Computed values

NaAgGeF₆ [P3̄1c]
functional: DFT (r2SCAN)
first-neighbor distance r(Ge–F): 1.81 Å
first-neighbor distance r(Na–F): 2.29 Å
first-neighbor distance r(Ag–F): 2.47 Å